Formula & Space group & Case & Method & Remark & Result \\
\hline
LiLuPdSn & #216 & on the lattice of LiLuNiSn & SG4 & without LO-TO splitting & ω$_{max}$(Γ) 391 1/cm \\
Mg$_{2}$AlGa$_{3}$O$_{8}$ & #166 & +3% shear strain between [11-20] and [1-100] & DFT (r2SCAN) & - & total energy per atom referenced to zero strain 2.911 meV per atom; shear stress τ 3.068 GPa \\
Lu2Ga2P2SbAs & P2 & - & r2SCAN+rVV10 & - & average volume per atom 22.9 Å^3/atom \\
PtCu$_{5}$ & #189 & - & DFT (r2SCAN) & - & c-axis resistivity–mean free path product 9.516 10⁻¹⁶ Ω m² \\